DFT results

DFT-LDA predicts that GaAl₂PSb₂ (P3m1, #156) has a lowest optical phonon at the zone centre (negative if imaginary) of 46.00 cm⁻¹. r²SCAN gives InGaZnO₄ (R3m, #160) a lowest optical phonon at the zone centre (negative if imaginary) of 90.07 cm⁻¹, a mean electronic relative permittivity of 4.080 and a long-wavelength refractive index (mean over directions) of 2.020. In experiments on InGaZnO4 (phase not stated), the electronic permittivity is 3.6.